Crystal; Case; Functional; Remark; Result
a-InGaZnO (In:Ga:Zn = 1:4:1); "O atom (bonded to 3 Ga; 3.66 Å from the defect) at an O vacancy holding two H (charge +2; as one H on metal and a hydroxyl; the missing O was bonded to 3 Ga and 1 Zn; nearest metals Ga at 1.8 Å, Ga at 2.0 Å, Ga at 2.4 Å, Zn at 2.7 Å and Ga at 3.5 Å)"; LAK on r2SCAN geometries; "such values missed their lab check; a learned potential made the glass"; NQCC C_Q for ¹⁷O 4.45 MHz
a-InGaZnO (In:Ga:Zn = 2:3:1); "O atom (neighbours In at 2.08 Å (which has 4 O), In at 2.10 Å (6 O), In at 2.15 Å (5 O); 2.6 Å from the defect) at an O vacancy holding two H (charge 0; as two H on metals; the missing O was bonded to 2 In and 2 Ga; nearest metals Ga at 2.2 Å, In at 2.3 Å, In at 2.4 Å, Ga at 2.5 Å and In at 3.4 Å)"; HSE06 on r2SCAN geometries; "such values missed their lab check; a learned potential made the glass"; "NQCC C_Q for ¹⁷O 5.16 MHz; EFG tensor asymmetry 0.19"